Calculated properties

## Cd₂P₂Se₆ in R-3
r2SCAN+rVV10 results
bulk over shear modulus: 1.73
longitudinal sound speed: 3.14 km/s
transverse sound speed: 1.79 km/s
mean sound speed: 1.99 km/s
Debye temperature: 203 K
minimum lattice thermal conductivity: 0.44 W/(m K)

## C₃H₅LiO₂ in P2₁/c
r2SCAN+rVV10 results
bulk over shear modulus: 1.86
longitudinal sound speed: 4.20 km/s
transverse sound speed: 2.35 km/s
mean sound speed: 2.62 km/s
Debye temperature: 377 K
minimum lattice thermal conductivity: 1.2 W/(m K)